Simulation summary

Calculations on Sn₇Se₂Te₅ [No. 12] ([100]–[010] shear strain: +3%) with PET-OMAD-S (machine-learned potential) yield a strain-induced change in total energy of 4.191 meV per atom and a shear stress of 1.509 GPa.
With r2SCAN, we obtain for BiSrAsO₆ [No. 149] (+1.2% (0001) biaxial strain) a strain-induced change in total energy of 3.604 meV per atom and a direction-averaged in-plane stress σip (positive for tension) of 3.345 GPa.
With rVV10, we obtain for SnHgSe [No. 67] (ε_biax = +2% in the (001) plane, all other strains zero) (remark: doubtful) a strain-induced change in total energy of 6.570 meV per atom.
With r2SCAN+D3(BJ)-ATM, we obtain for In₃Hg₃As₂PSe₃ [No. 8] (ε_biax = +4.5% in the (010) plane, all other strains zero) a strain-induced change in total energy of 42.42 meV per atom and a direction-averaged in-plane stress σip (positive for tension) of 4.877 GPa.
Calculations on SrLi₄Sb₂ [No. 166] ([11̄00]–[0001] shear strain: +3%) with PET-OMat-S (machine-learned potential) yield a strain-induced change in total energy of 1.235 meV per atom and a shear stress of 0.550 GPa.
With PBEsol, we obtain for 4H-SiC (+3% (101̄0) biaxial strain) a strain-induced change in total energy of 29.75 meV per atom and a direction-averaged in-plane stress σip (positive for tension) of 14.90 GPa.
With PET-OMat-S+D3(BJ) (machine-learned potential), we obtain for AlInS₃ [No. 160] (+0.75% (0001) biaxial strain) a strain-induced change in total energy of 0.843 meV per atom and a direction-averaged in-plane stress σip (positive for tension) of 0.869 GPa.
With MACE-MPA-0 (machine-learned potential), we obtain for Sn₂Cu₂Ni [No. 187] ([11̄00]–[0001] shear strain: +1.2%) a strain-induced change in total energy of 0.212 meV per atom and a shear stress of 0.339 GPa.
Calculations on ZnO [No. 136] (uniaxial ε_[001] = +2.4%, ε⊥ = 0) with r2SCAN yield a strain-induced change in total energy of 5.076 meV per atom and a σ (uniaxial, tension positive) of 5.344 GPa.
Calculations on SiGe [P-6m2] (+3.6% shear strain between [0001] and [11-20]) with SCAN+rVV10 yield a strain-induced change in total energy of 4.502 meV per atom and a shear stress of 1.950 GPa.
With PBEsol, we obtain for BiLaNa₂TeS₃ [No. 6] (+1% [001] uniaxial strain) a strain-induced change in total energy of 0.437 meV per atom and a σ (uniaxial, tension positive) of 0.537 GPa.
With PET-MAD-S 1.6 (machine-learned potential), we obtain for In₃AlN₂PAs [No. 1] (-2% [001] uniaxial strain) a strain-induced change in total energy of 2.896 meV per atom and a σ (uniaxial, tension positive) of -2.449 GPa.
With GFN1-xTB (tight binding), we obtain for Al3P2As [I-4m2] (+1% biaxial strain in the (001) plane) a strain-induced change in total energy of 1.250 meV per atom and a direction-averaged in-plane stress σip (positive for tension) of 0.915 GPa.
Calculations on Sn2GeSi5 [P-42m] (+4.5% uniaxial strain along [110]) with PET-MAD-S 1.6 (machine-learned potential) yield a strain-induced change in total energy of 14.78 meV per atom and a σ (uniaxial, tension positive) of 4.523 GPa.
Calculations on 2H-WTe₂ (+2% [0001] uniaxial strain) with r2SCAN+rVV10 yield a strain-induced change in total energy of 1.104 meV per atom and a σ (uniaxial, tension positive) of 0.704 GPa.
With PBEsol, we obtain for Nb₂SrBa₃O₉ [No. 164] (uniaxial ε_[112̄0] = +3%, ε⊥ = 0) a strain-induced change in total energy of 7.990 meV per atom and a σ (uniaxial, tension positive) of 5.333 GPa.
With LDA, we obtain for rock-salt MgSe [Fm-3m] (+1.2% uniaxial strain along [001]) a strain-induced change in total energy of 1.002 meV per atom and a σ (uniaxial, tension positive) of 1.348 GPa.
With PET-OMat-S+D3(BJ) (machine-learned potential), we obtain for ordered In₀.₅Ga₀.₅Se [No. 156] ([112̄0]–[0001] shear strain: +3%) a strain-induced change in total energy of 0.716 meV per atom and a shear stress of 0.275 GPa.
With HSE06, we obtain for GaInNAs [No. 160] (ε_biax = -3% in the (0001) plane, all other strains zero) a strain-induced change in total energy of 23.18 meV per atom and a direction-averaged in-plane stress σip (positive for tension) of -6.957 GPa.
With BKS (force field), we obtain for SiO₂ [No. 122] (+1% [110] uniaxial strain) (remark: doubtful) a strain-induced change in total energy of 0.430 meV per atom and a σ (uniaxial, tension positive) of 0.831 GPa.
Calculations on AcSBr [No. 129] (uniaxial ε_[001] = +2.4%, ε⊥ = 0) with vdW-DF2 yield a strain-induced change in total energy of 4.340 meV per atom and a σ (uniaxial, tension positive) of 1.760 GPa.
Calculations on Be₂Cd₂S₃Se [No. 160] (uniaxial ε_[11̄00] = -1.5%, ε⊥ = 0) with r2SCAN+rVV10 yield a strain-induced change in total energy of 1.444 meV per atom and a σ (uniaxial, tension positive) of -1.550 GPa.
Calculations on ZnNiNa₂O₄ [No. 10] (+1.2% [100] uniaxial strain) with HISS yield a strain-induced change in total energy of 0.995 meV per atom and a σ (uniaxial, tension positive) of 2.738 GPa.
With r2SCAN, we obtain for Zn₃Cd₃S₂Se₄ [No. 156] (-1.6% [11̄00] uniaxial strain) a strain-induced change in total energy of 1.117 meV per atom and a σ (uniaxial, tension positive) of -0.902 GPa.
With SevenNet-0 (machine-learned potential), we obtain for Sn₃Pb₃Se₂Te₄ [No. 12] (ε_biax = +3% in the (010) plane, all other strains zero) a strain-induced change in total energy of 15.55 meV per atom and a direction-averaged in-plane stress σip (positive for tension) of 2.279 GPa.
Calculations on Ag₂SiS₃ [No. 9] (uniaxial ε_[010] = -3%, ε⊥ = 0) with r2SCAN yield a strain-induced change in total energy of 6.241 meV per atom and a σ (uniaxial, tension positive) of -3.169 GPa.
Calculations on ZnK₄Sb₂ [No. 166] (+2% (101̄0) biaxial strain) with vdW-DF2 yield a strain-induced change in total energy of 3.024 meV per atom and a direction-averaged in-plane stress σip (positive for tension) of 0.530 GPa.
Calculations on rock salt MgO (uniaxial ε_[110] = +1.6%, ε⊥ = 0) with r2SCAN yield a strain-induced change in total energy of 2.572 meV per atom and a σ (uniaxial, tension positive) of 5.464 GPa.
Calculations on CdMgSeS [No. 25] (ε_biax = -2.25% in the (001) plane, all other strains zero) with PBEsol yield a strain-induced change in total energy of 12.48 meV per atom and a direction-averaged in-plane stress σip (positive for tension) of -4.448 GPa.
With LDA, we obtain for SiAsS [No. 2] (+2.4% [100] uniaxial strain) (remark: doubtful: it relaxed to a cell whose proportions differ from the given one's by over 8%) a strain-induced change in total energy of 1.009 meV per atom and a σ (uniaxial, tension positive) of 0.684 GPa.
With PBEsol, we obtain for AlB₂N₂P [No. 119] (+1.5% [110] uniaxial strain) a strain-induced change in total energy of 1.907 meV per atom and a σ (uniaxial, tension positive) of 4.532 GPa.
With PBEsol, we obtain for Nb₂Li₂Se₃S [No. 156] (uniaxial ε_[112̄0] = +3%, ε⊥ = 0) a strain-induced change in total energy of 7.653 meV per atom and a σ (uniaxial, tension positive) of 4.625 GPa.